Simulation summary

| formula | system | method | remark | relative energy with respect to the ferroelectric Pca2_1 phase [meV per formula unit] |
|---|---|---|---|---|
| non-polar orthorhombic (Pbcn) HfO2 with Co on 9.38% of the cation sites and compensating vacancies on 4.69% of the O sites | stress-free, one quasi-random Hf29Co3O61 cell | HSE06 on r²SCAN+rVV10 geometries | not checked against measurements | 61.5 |
| monoclinic (P21/c) phase of HfO$_2$ doped with Ce at 12.5% of cation sites in a planar arrangement filling adjacent cation layers in sequence, perpendicular to the polar phase's c axis | Hf$_{28}$Ce$_4$O$_{64}$ cell at its equilibrium lattice parameters | r²SCAN+rVV10 | not checked against measurements | -13.7 |
| ZrO$_2$ + 12.5 at.% Gd + 12.5 at.% Ta (cation basis), orthorhombic Pbca, antipolar | zero stress, one Zr$_{24}$Gd$_4$Ta$_4$O$_{64}$ special quasirandom structure (SQS) | HSE06 on r²SCAN+rVV10 geometries | not checked against measurements | -3.2 |
| orthorhombic antipolar HfO$_2$ (space group No. 61, Pbca) containing indium on 18.8% of its cation sites and charge-balancing oxygen vacancies on 4.69% of its O sites | zero stress, one Hf$_{26}$In$_6$O$_{61}$ special quasirandom structure (SQS) | r²SCAN+rVV10 | not checked against measurements | -5.6 |
| HfO$_2$ in the orthorhombic Pbcn structure with 18.8% Sb on the cation sublattice and 4.69% charge-compensating vacancies on the O sublattice | zero stress, one Hf$_{26}$Sb$_6$O$_{61}$ special quasirandom structure (SQS) | r2SCAN meta-GGA | not checked against measurements | 11.1 |
| HfO$_2$ + 3.12 at.% Sc + 3.12 at.% Nb (cation basis), orthorhombic Pbca, antipolar | zero stress, one Hf$_{30}$ScNbO$_{64}$ special quasirandom structure (SQS) | r2SCAN meta-GGA | not checked against measurements | -15.4 |
| monoclinic P21/c Hf$_{0.5}$Zr$_{0.5}$O$_2$ with 6.25% cation-site Yb doping and 1.56% of O sites vacant for charge compensation | zero stress, one Hf$_{15}$Zr$_{15}$Yb$_2$O$_{63}$ special quasirandom structure (SQS) | r²SCAN+rVV10 | not checked against measurements | -31.0 |
| orthorhombic antipolar Hf$_{0.5}$Zr$_{0.5}$O$_2$ (space group No. 61, Pbca) containing nickel on 9.38% of its cation sites and charge-balancing oxygen vacancies on 4.69% of its O sites | zero stress, one Zr$_{15}$Hf$_{14}$Ni$_3$O$_{61}$ special quasirandom structure (SQS) | r²SCAN+rVV10 | not checked against measurements; an electronic state is unsure | -14.7 |
| tetragonal (P42/nmc) ZrO2 with Al on 6.25% of the cation sites, Sc on 6.25% of the cation sites and compensating vacancies on 3.12% of the O sites | stress-free, one quasi-random Zr28Al2Sc2O62 cell | r2SCAN meta-GGA | the same calculation in r2SCAN+rVV10 missed its lab check; a more distorted form of the stress-free polar phase is lower; the tetragonal cell is distorted, and is tetragonal only on average | -39.7 |
| (Gd, Nb) co-doped monoclinic HfO$_2$ (P21/c) with 3.12% Gd and 3.12% Nb on the cation sites | zero stress, one Hf$_{30}$GdNbO$_{64}$ special quasirandom structure (SQS) | DFT-LDA | not checked against measurements | -44.9 |
| tetragonal (P42/nmc) ZrO$_2$ co-doped with La on 6.25% and Ga on 6.25% of the cation sites, with compensating vacancies on 3.12% of the O sites | zero stress, one Zr$_{28}$La$_2$Ga$_2$O$_{62}$ special quasirandom structure (SQS) | HSE06 on r²SCAN+rVV10 geometries | the same calculation in r2SCAN+rVV10 missed its lab check; the polar phase is strongly distorted | -30.9 |
| monoclinic P21/c Hf$_{0.5}$Zr$_{0.5}$O$_2$ with 18.8% cation-site Sm doping and 4.69% of O sites vacant for charge compensation | zero stress, one Hf$_{13}$Zr$_{13}$Sm$_6$O$_{61}$ special quasirandom structure (SQS) | r2SCAN meta-GGA | not checked against measurements; the polar phase is strongly distorted; a more distorted form of the stress-free polar phase is lower | -18.7 |
| tetragonal (P42/nmc) Hf$_{0.5}$Zr$_{0.5}$O$_2$ co-doped with 12.5 at.% Sc and 12.5 at.% Nb (cation basis) | zero stress, one Hf$_{12}$Zr$_{12}$Sc$_4$Nb$_4$O$_{64}$ special quasirandom structure (SQS) | r²SCAN+rVV10 | this method missed its lab check | 42.1 |
| antipolar orthorhombic Hf$_{0.5}$Zr$_{0.5}$O$_2$ (Pbca) with 9.38% N substitution on the anion sublattice and 4.69% compensating vacancies on the O sublattice | zero stress, one Hf$_{16}$Zr$_{16}$O$_{55}$N$_6$ special quasirandom structure (SQS) | r2SCAN meta-GGA | not checked against measurements; a more distorted form of the stress-free polar phase is lower | -19.9 |
| antipolar orthorhombic ZrO$_2$ (space group Pbca) in which yttrium and titanium substitute for 6.25% and 3.12% of the cations, respectively, and 1.56% of the oxygen sites are left empty to compensate | zero stress, one Zr$_{29}$Y$_2$TiO$_{63}$ special quasirandom structure (SQS) | DFT-LDA | not checked against measurements | -8.3 |
| monoclinic Hf$_{0.5}$Zr$_{0.5}$O$_2$ (P21/c) alloyed with Sn at 18.8% of the metal sites | zero stress, one Hf$_{13}$Zr$_{13}$Sn$_6$O$_{64}$ special quasirandom structure (SQS) | DFT-LDA | not checked against measurements | -28.4 |
| P42/nmc Hf$_{0.5}$Zr$_{0.5}$O$_2$ containing 12.5 cation% Mo and compensating cation vacancies on 6.25% of the cation sites | zero stress, one Zr$_{14}$Hf$_{12}$Mo$_4$O$_{64}$ special quasirandom structure (SQS) | DFT (PBEsol) | the same calculation in r2SCAN+rVV10 missed its lab check; the tetragonal cell is distorted, and is tetragonal only on average | -24.7 |
| tetragonal (P42/nmc) ZrO2 with Nb on 12.5% of the cation sites and compensating vacancies on 3.12% of the cation sites | stress-free, one quasi-random Zr27Nb4O64 cell | DFT-LDA | the same calculation in r2SCAN+rVV10 missed its lab check | 8.2 |
| Be-doped tetragonal (P42/nmc) HfO$_2$ with Be on 6.25% of cation sites and compensating vacancies on 3.12% of O sites | zero stress, one Hf$_{30}$Be$_2$O$_{62}$ special quasirandom structure (SQS) | r2SCAN meta-GGA | the same calculation in r2SCAN+rVV10 missed its lab check; the tetragonal cell is distorted, and is tetragonal only on average | -14.2 |
| Sn-doped t-HfO$_2$ (P42/nmc) with 6.25% cation substitution and 3.12% of O sites vacant, the vacancies left uncompensated | zero stress, one Hf$_{30}$Sn$_2$O$_{62}$ special quasirandom structure (SQS) | HSE06 on r²SCAN+rVV10 geometries | the same calculation in r2SCAN+rVV10 missed its lab check | 41.6 |
| orthorhombic antipolar Hf$_{0.5}$Zr$_{0.5}$O$_2$ (space group No. 61, Pbca) containing scandium on 6.25% of its cation sites and charge-balancing oxygen vacancies on 1.56% of its O sites | zero stress, one Hf$_{15}$Zr$_{15}$Sc$_2$O$_{63}$ special quasirandom structure (SQS) | DFT (PBEsol) | not checked against measurements | -11.1 |
| antipolar Pbca phase of Hf$_{0.5}$Zr$_{0.5}$O$_2$ with 6.25% cation-site V and 3.12% anion-site N substitution | zero stress, one Hf$_{15}$Zr$_{15}$V$_2$O$_{62}$N$_2$ special quasirandom structure (SQS) | DFT-LDA | not checked against measurements | -11.0 |
| tetragonal (P42/nmc) Hf$_{0.5}$Zr$_{0.5}$O$_2$ co-doped with Ga on 6.25% and Sc on 6.25% of the cation sites, with compensating vacancies on 3.12% of the O sites | zero stress, one Hf$_{14}$Zr$_{14}$Ga$_2$Sc$_2$O$_{62}$ special quasirandom structure (SQS) | DFT (PBEsol) | the same calculation in r2SCAN+rVV10 missed its lab check; a more distorted form of the stress-free polar phase is lower | -21.0 |
| antipolar o-Hf$_{0.75}$Zr$_{0.25}$O$_2$ (Pbca) with uncompensated V_O on 4.69% of O sites | zero stress, one Hf$_{24}$Zr$_8$O$_{61}$ special quasirandom structure (SQS) | r2SCAN meta-GGA | not checked against measurements | -14.9 |
| monoclinic (P21/c) phase of ZrO$_2$ doped with Si at 6.25% of cation sites in a planar arrangement filling adjacent cation layers in sequence, perpendicular to the polar phase's c axis | Zr$_{30}$Si$_2$O$_{64}$ cell at its equilibrium lattice parameters | HSE06 on r²SCAN+rVV10 geometries | not checked against measurements; the monoclinic phase is strongly distorted | -69.8 |
| Ca:ZrO$_2$, monoclinic P21/c, with Ca on 3.12% of cation sites, compensating V_O on 1.56% and uncompensated V_O on 1.56% of O sites | zero stress, one Zr$_{31}$CaO$_{62}$ special quasirandom structure (SQS) | DFT-LDA | not checked against measurements | -27.2 |
| tetragonal (P42/nmc) ZrO2 with Y on 12.5% of the cation sites and compensating vacancies on 3.12% of the O sites, with the dopants clustered on neighbouring sites | stress-free, Zr28Y4O62 cell | DFT (PBEsol) | the same calculation in r2SCAN+rVV10 missed its lab check; the polar phase is strongly distorted | -29.1 |
| P21/c HfO$_2$ co-doped with 6.25% Al and 6.25% Y on the cation sublattice, charge-compensated by vacancies on 3.12% of O sites | zero stress, one Hf$_{28}$Al$_2$Y$_2$O$_{62}$ special quasirandom structure (SQS) | r²SCAN+rVV10 | not checked against measurements; the polar phase is strongly distorted | -32.7 |
| tetragonal (P42/nmc) HfO2 with Sc on 3.12% of the cation sites and F on 1.56% of the anion sites | stress-free, one quasi-random Hf31ScO63F cell | DFT-LDA | the same calculation in r2SCAN+rVV10 missed its lab check | 70.5 |
| P21/c Hf$_{0.5}$Zr$_{0.5}$O$_2$ co-doped with 12.5% Gd and 6.25% Ti on the cation sublattice, charge-compensated by vacancies on 3.12% of O sites | zero stress, one Hf$_{13}$Zr$_{13}$Gd$_4$Ti$_2$O$_{62}$ special quasirandom structure (SQS) | DFT-LDA | not checked against measurements; the polar phase is strongly distorted | -9.8 |
| Ge-doped t-ZrO$_2$ (P42/nmc) with 3.12% cation substitution and 1.56% of O sites vacant, the vacancies left uncompensated | zero stress, one Zr$_{31}$GeO$_{63}$ special quasirandom structure (SQS) | HSE06 on r²SCAN+rVV10 geometries | the same calculation in r2SCAN+rVV10 missed its lab check | 13.9 |
| tetragonal P42/nmc phase of HfO$_2$ in which strontium replaces 6.25% of the cations, filling consecutive cation planes normal to the polar phase's b axis one at a time, and 3.12% of the oxygen atoms are removed for charge balance | Hf$_{30}$Sr$_2$O$_{62}$ cell at its equilibrium lattice parameters | r2SCAN meta-GGA | the same calculation in r2SCAN+rVV10 missed its lab check; the tetragonal cell is distorted, and is tetragonal only on average | -9.2 |